Crystal & Space group & Method & Result \\
\hline
In2ZnHfN4 & Pm & HISS & electron band mass 0.25 m_e \\
PtAg$_{5}$ & P-6m2 & PET-MAD-S 1.6 (machine-learned potential) & mean atomic volume 16.9 Å3/atom \\